Calculated properties

MgCd2ZnO4 in Pm, neutral Cd vacancy defect (Vac_Cd) (site 2 of 2), 32-atom simulation cell, with respect to the elemental phases / vdW-DF-C09 (remark: doubtful: it includes the strain energy of another functional's geometry) / formation enthalpy 5.46 eV
Ti2C in Fd-3m, neutral C interstitial, 24-atom cell, C-rich / GGA-PBEsol / formation enthalpy -1.95 eV
InGa3N2As2 in Amm2, neutral Ga vacancy defect (Vac_Ga) (site 1 of 2), 32-atom simulation cell, with respect to the elemental phases / PBE+D3(BJ) (remark: doubtful: it includes the strain energy of another functional's geometry) / formation enthalpy 0.51 eV
InTe in Fm-3m, neutral In-on-Te antisite, 32-atom cell, Te-rich / GGA-PBE (remark: doubtful: it includes the strain energy of another functional's geometry) / formation enthalpy 1.22 eV
Sn2SeTe in R-3m, neutral Sn vacancy defect (Vac_Sn), 28-atom simulation cell, with respect to the elemental phases / MACE-MPA-0 (machine-learned potential) / formation enthalpy 0.42 eV
1T-TiTe2, neutral Te vacancy defect (Vac_Te), 27-atom cell, Te-rich growth conditions / vdW-DF-cx (remark: doubtful: it includes the strain energy of another functional's geometry) / formation enthalpy 2.56 eV
BaPbTi2O6 in Imm2, neutral O vacancy (site 3 of 3), 30-atom cell, from the pure elements / GGA-PBE / formation enthalpy 5.07 eV
ScGa2AlO6 in Cm, neutral O vacancy defect (Vac_O) (next to 1 Ga), 30-atom simulation cell, with respect to the elemental phases / SevenNet-l3i5 (machine-learned potential) / formation enthalpy 4.78 eV
ScIn2GaN4 in P3m1, neutral In vacancy defect (Vac_In) (site 1 of 2), 32-atom simulation cell, with respect to the elemental phases / GGA-PBEsol / formation enthalpy 6.49 eV
Zr3O in P6322, neutral O interstitial, 24-atom cell, O-rich / MACE-MPA-0 (machine-learned potential) / formation enthalpy -5.14 eV
beta-Co, neutral vacancy (Vac_Co), 27-atom simulation cell, with respect to the elemental phases / GGA-PBE (remark: doubtful: it includes the strain energy of another functional's geometry) / formation enthalpy 1.89 eV; vs experiment: Co (fcc, Fm-3m): vacancy formation energy = 1.25 eV (polycrystal, 833 to 1333 K, inferred from quenched-in internal friction, attribution to single vacancies uncertain, quenching)
Sn2GeSiO8 in I-4, neutral Sn vacancy defect (Vac_Sn) (8-fold site), 24-atom simulation cell, with respect to the elemental phases / PBE+D3(BJ) (remark: doubtful: it includes the strain energy of another functional's geometry) / formation enthalpy 11.13 eV
InAlSb2 in P3m1, neutral In vacancy defect (Vac_In) (site 1 of 3), 36-atom simulation cell, with respect to the elemental phases / r²SCAN (remark: doubtful: it includes the strain energy of another functional's geometry) / formation enthalpy 2.41 eV
GeSi5N8 in I-4, neutral Ge-on-Si antisite (site 1 of 2), 28-atom cell, from the pure elements / PET-OMat-S (machine-learned potential) / formation enthalpy 2.45 eV
Cr2GaC MAX phase, neutral C vacancy defect (Vac_C), 32-atom simulation cell, with respect to the elemental phases / r²SCAN (remark: doubtful: it includes the strain energy of another functional's geometry) / formation enthalpy 0.77 eV
argutite (GeO2), neutral Li in an interstitial position (Li_i), 24-atom cell, O-rich growth conditions / GGA-PBEsol / formation enthalpy 0.44 eV
Sc4YN5 in C2/m, neutral Sc vacancy defect (Vac_Sc) (site 2 of 2), 50-atom simulation cell, with respect to the elemental phases / r²SCAN / formation enthalpy 9.95 eV
Ti2CoNiSi8 in Cmmm, neutral native Ni interstitial (Ni_i), 24-atom simulation cell, with respect to the elemental phases / r²SCAN / formation enthalpy -0.29 eV
BiSbSeTe2, neutral Te vacancy defect (Vac_Te) (next to 1 Bi and 2 Sb) in a sheet, 20-atom simulation cell, with respect to the elemental phases / PET-OMat-S (machine-learned potential) / formation enthalpy 1.53 eV
La2Au3Sb in Pmm2, neutral Au vacancy defect (Vac_Au) (next to 1 Au and 2 Sb), biaxially strained by +1% in the (001) plane (ordered-cell indices), supercell of 24 atoms, chemical potentials of the pure elements / GGA-PBE / formation enthalpy 1.14 eV
Pt7PdGeSi7 in Pm, neutral Pt vacancy defect (Vac_Pt) (site 1 of 7), 32-atom simulation cell, with respect to the elemental phases / GGA-PBEsol / formation enthalpy 2.08 eV
Sc2InN3 in Immm, neutral Sc-on-In antisite (Sc_In), biaxial ε_∥ = +2.4% in (001) ({110} in cubic indices), 30 atoms/cell, μ_i from the pure elements / MACE-MPA-0 (machine-learned potential) / formation enthalpy -4.62 eV
InGaN2 in P3m1, neutral Ga vacancy, under -1% of biaxial strain in the (0001) plane (on the ordered crystal's own axes), 36-atom cell, from the pure elements / GGA-PBE / formation enthalpy 6.67 eV
Au4Al5Zn3 in P-42m, neutral Au-on-Zn antisite (Au_Zn) (next to 2 Al, 4 Au and 4 Zn), 24-atom simulation cell, with respect to the elemental phases / MACE-MPA-0 (machine-learned potential) / formation enthalpy 0.26 eV
Ge3Si in P-4m2, neutral Ge vacancy defect (Vac_Ge) (next to 2 Ge and 2 Si), 32-atom cell, Ge-rich growth conditions / MACE-MPA-0 (machine-learned potential) / formation enthalpy 2.25 eV
Hf3As2S3 in P-62m, neutral Hf vacancy defect (Vac_Hf), 24-atom simulation cell, with respect to the elemental phases / GGA-PBEsol / formation enthalpy 4.99 eV
Y3ScCu4 in Im-3m, neutral Y-on-Cu antisite (Y_Cu), 32-atom simulation cell, with respect to the elemental phases / GGA-PBE / formation enthalpy 2.13 eV
LiSbS2 in C2/c, neutral S vacancy defect (Vac_S), 32-atom simulation cell, with respect to the elemental phases / SevenNet-0 (machine-learned potential) / formation enthalpy -0.02 eV
defect chalcopyrite MnGa2S4, neutral Ga vacancy defect (Vac_Ga) (site 2 of 2), 35-atom simulation cell, with respect to the elemental phases / PET-OMat-S (machine-learned potential) / formation enthalpy 3.80 eV
WMo3Se8 in P-6m2, neutral Se vacancy (site 4 of 4), 48-atom cell, from the pure elements / LDA (remark: doubtful: it includes the strain energy of another functional's geometry) / formation enthalpy 3.29 eV
TiMoAl6 in C2/m, neutral N in an interstitial position (N_i), 24-atom simulation cell, with respect to the elemental phases / GGA-PBEsol / formation enthalpy 0.01 eV
Y2Sc2InN5 in Cm, neutral In-on-Sc antisite (In_Sc) (site 2 of 2), 30-atom simulation cell, with respect to the elemental phases / GGA-PBE (remark: doubtful: it includes the strain energy of another functional's geometry) / formation enthalpy 4.40 eV